First-principles data

the orthorhombic Sn3InNb12 (122) surface in #47 was studied in PBEsol, where its surface energy γ equals 2.08 J m⁻².